Calculated properties

At the PET-OMat-S (machine-learned potential) level, L10 NiPt (110) (space group P4/mmm) (3.8 Å thick layer) shows a surface energy of 2.09 J/m2.
According to PBE, Ta2NbC3 (space group I4/mmm) (remark: doubtful: it includes the strain energy of another functional's geometry) has a formation energy of -0.64 eV/atom.
According to PET-OMAD-S (machine-learned potential), a neutral interstitial copper atom in TiSn3Se8 (space group P-3m1) (36-atom supercell, referenced to the pure elements) (remark: doubtful: it includes the strain energy of another functional's geometry) has a formation energy of 0.03 eV.
According to LDA, a neutral titanium vacancy in Sr3ZrTi2O9 (space group P-3m1) (30-site supercell) has a mean outward shift of the defect site's first shell of neighbours of 0.058 Å and a largest shift of a host atom of 0.312 Å.